Computed values

[r2SCAN meta-GGA] SnNaF₂Br [P2₁/m]: conduction-band effective mass = 0.75 m₀
[r²SCAN+SOC] Sc₄AsTeSe₃ [P1], ordered variant in Cm: electronic DOS in a window of about ±0.4 eV centered on the Fermi energy = 0.352 states/eV per atom